r²SCAN with HSE06 band edges predicts that Li at an interstitial site (Li_i) in Ir2S3 (Pbcn) (optimal growth conditions for forming the defect) has a formation energy with Fermi level in mid gap of 2.09 eV. r²SCAN with HSE06 band edges gives a Mg-on-Ga substitution (Mg_Ga) in Cu2GaBS4 (I-4) a transition level above valence band (0/-1) of 0.12 eV and a transition level below conduction band (0/-1) of 2.96 eV. DFT (r2SCAN) gives a substitutionally disordered alloy of TiGa0.5Al0.5 (P4/mmm) a mean sizes of spin moments in atomic spheres (Ti) of 0.11 μB. DFT (r2SCAN) gives the Zn-N pair (Zn_In–N_P) in InP a lowest energy found relative to the nearest pair (charge -1, 4.9 Å apart) of -0.11 eV. r²SCAN with HSE06 band edges gives interstitial O in ErMoO4Cl (C2/m) (in the growth that favours it most) a formation energy with Fermi level in mid gap of 3.05 eV. r²SCAN with HSE06 band edges predicts that a Cl-on-O substitution (Cl_O) in Y3ScO6 (R-3) (18f site, fractional coordinates 0.03, 0.21, 0.4) has a transition level above valence band (+1/0) of 5.02 eV and a transition level below conduction band (+1/0) of 1.20 eV. r²SCAN+U gives a substitutionally disordered alloy of Sr2V0.5Fe0.5O4 (I4/mmm) a mean nearest neighbour distances (V–O) of 1.90 Å and a mean nearest neighbour distances (Fe–O) of 2.01 Å. r²SCAN with HSE06 band edges predicts that an O monovacancy (V_O) in BaMg3(CO3)4 (R32) (18f site, fractional coordinates 0.01, 0.22, 0.2) (remark: further charges may be stable) has a transition level above valence band (+2/0) of 2.56 eV, a transition level below conduction band (+2/0) of 4.25 eV, a transition level above valence band (0/-1) of 5.43 eV and a transition level below conduction band (0/-1) of 1.38 eV. DFT (r2SCAN) gives ordered Cd0.5Zn0.5SiP2 (I-4) an energy above hull of 14 meV/atom, a cohesive energy of 3.51 eV/atom and a density of 3.70 g/cm³. hybrid DFT (HSE06) gives the YCuS2 (100) surface (Pnma) (top layer CuS, then Y, from the bulk band edges) an ionization potential of 6.77 eV. r²SCAN+rVV10 with HSE06 band edges gives a Se monovacancy (V_Se) in ordered Mg0.75Hg0.25Se (Pmn21) (Wyckoff site 2a, (x, y, z) = (0, 0.18, 0.37), atomic chemical potentials minimizing the defect formation energy) (remark: further charges may be stable) a formation energy with Fermi level at valence band top (charge +2) of -0.20 eV and a formation energy with Fermi level at valence band top (charge 0) of 2.25 eV. DFT (r2SCAN) gives the double perovskite Sr2CaWO6 (001) surface (P21/c) (top layer O, then 2 Sr and, on the other side, top layer 2 O, then CaW) a mean surface energy of 1.10 J/m², a filled surface states above valence top of 0.65 eV and a mean tensile surface stress averaged over directions of 0.9 N/m. DFT (r2SCAN) predicts that the (001) surface of Eu2Cu(SO4)2(TeO3)2 (P-1) (ending in Eu over O) has a tensile surface stress averaged over directions of 0.5 N/m. hybrid DFT (HSE06) gives the C5H9Cl5MoNO2 (001) surface (P21) (top layer Cl (out of HCl), then H (out of HCl) and C, from the bulk band edges) an ionization potential of 6.47 eV. DFT (r2SCAN) gives the TaPd2 (110) surface (Immm) (top layer TaPd2, then TaPd2) a surface energy of 2.04 J/m². DFT (r2SCAN) predicts that a neutral B monovacancy (V_B) in dolomite-type CaSn(BO3)2 (boron-rich environment) has a defect formation energy of 10.13 eV.